First-principles data

| Compound | Symmetry | Method | Density of states within about 0.2 eV of the Fermi energy [states/eV per atom] |
|---|---|---|---|
| Ta5NbSb2 | P-4m2 | GGA-PBE | 0.380 |